crystal; symmetry; system; theory; remark; result
ordered Mg0.2Zn0.8O; R3m; substitutional manganese on the zinc site (site 4 of 4), on 1 of 12 sublattice sites; rSCAN; -; "M_tot per cell 5 Bohr magnetons; maximum site-projected spin moment 4.412 Bohr magnetons"
In2SeS; Pmn21; (100) surface, 6.1 Å film; DFT (LDA); -; calculated band gap 0.63 eV
2H-SiC(11-20) surface; P6_3mc; 6.2 Å layer with hydrogen surface passivation; BLYP+D3; doubtful: it includes the strain energy of another functional's geometry; surface energy referenced to the bulk and molecular H2 -0.026 J m⁻²
Ti4O5; I4/m; (100) surface, 6.6 Å film; DFT (PBE); -; "average nearest-neighbor distance 1.982 Å; film thickness t from the outermost nuclear positions 5.919 Å; shortest interatomic distance d_min 1.902 Å"
WGe2; I4/mmm; -; DFT (PBEsol); -; density of states within about 0.4 eV of the Fermi energy 0.269 states/eV per atom
Al5Ni2PtRu2; P4/mmm; -; DFT (PBEsol); -; volume per atom 12.9 Å³/atom
hcp Ag(11-20) surface; P6_3/mmc; 8.6 Å slab; SCC-DFTB (tight binding); -; density of states within about 0.2 eV of the Fermi energy 0.262 states/eV per atom
ordered Hf0.5Zr0.5O2; Pmmn; -; SevenNet-0 (machine-learned potential); -; volume per atom 11.5 Å³/atom
rutile-type MoO2(0 0 1) surface; -; 6.7 Å slab; DFT (LDA); -; "average nearest-neighbor distance 1.894 Å; film thickness t from the outermost nuclear positions 5.160 Å"
Hf4CN3; Pm-3m; -; DFT (PBE); doubtful: it includes the strain energy of another functional's geometry; energy relative to the composition-weighted average of HfN and HfC in their Fm-3m forms -41.58 meV/atom
Zr5Hf; P6/mmm; -; DFT (PBEsol); -; "density ρ 7.975 g/cm³; average nearest-neighbor distance 2.943 Å; a-axis length 4.961 Å; unit cell dimension c 6.200 Å; mean nearest-neighbour (NN) distance of zirconium for a coordination number of 11 3.143 Å; mean nearest-neighbour (NN) distance of hafnium for a coordination number of 11 3.225 Å"
Cd3Nb; -; (111) slab, approximately 12 Å thick, with Ag on the outermost Cd sites; DFT (PBEsol); -; density of states within about 0.2 eV of the Fermi energy 0.766 states/eV per atom
rock-salt ZrN(1 1 0) surface; Fm-3m; 4.8 Å slab; DFT (PBEsol); -; density of states within about 0.2 eV of the Fermi energy 0.594 states/eV per atom
AlBN2(0 1 0) surface; Cm; 6.7 Å slab; DFT (PBEsol); -; "average nearest-neighbor distance 1.560 Å; film thickness t from the outermost nuclear positions 5.799 Å; shortest interatomic distance d_min 1.341 Å"
CuBrI; P-4m2; substitutional sulfur on the bromine site, on 1 of 8 sublattice sites; PET-OMat-S (machine-learned potential); doubtful: it includes the strain energy of another functional's geometry; substitution energy E_sub 1.51 eV
SnSi5; P3m1; Sb substituting for Si (site 3 of 5), 1 in 20; HSE03; doubtful; "M_tot per cell 0.000 Bohr magnetons; maximum site-projected spin moment 0.000 Bohr magnetons"
Ga3As2Sb(1 0 0) surface; I-4m2; 4.1 Å slab; DFT (PBEsol); -; "average nearest-neighbor distance 2.449 Å; film thickness t from the outermost nuclear positions 3.682 Å; shortest interatomic distance d_min 2.406 Å"
ordered Hf0.5Ti0.5O2(0 1 0) surface; Pc; 14.2 Å slab; DFT (PBE); doubtful: it includes the strain energy of another functional's geometry; γ_surf 0.86 J m⁻²
PbI2; Cmce; sheet, 3 layers; DFT (LDA); -; valence band maximum below the vacuum level 6.39 eV
ordered MoSe0.25Te1.75; Pm; neutral tellurium-site vacancy (site 6 of 7), 24-atom cell, μi = μi(pure element); DFT (r2SCAN); doubtful: it includes the strain energy of another functional's geometry; formation enthalpy 2.82 eV
MgKAs; P6_3mc; -; PET-OMat-S (machine-learned potential); -; formation enthalpy -0.49 eV atom⁻¹
FeB-type MnB; Pnma; (001) surface, 4.1 Å film; DFT (r2SCAN); doubtful: it includes the strain energy of another functional's geometry; γ_surf 3.27 J m⁻²
Al3Ga3AsP5; P1; substitutional beryllium on the aluminum site (site 1 of 3), on 1 of 9 sublattice sites; DFT (PBE); -; "a-axis length 5.501 Å; cell length b 6.746 Å; unit cell dimension c 7.803 Å; ⟨d⟩ from the doped site to its 4 NNs 2.216 Å; relative change in mean atomic volume -1.664 %"
PtIr4(1 1 0) surface; I4/m; 8.6 Å slab; DFT (LDA); -; density of states within about 0.2 eV of the Fermi energy 1.181 states/eV per atom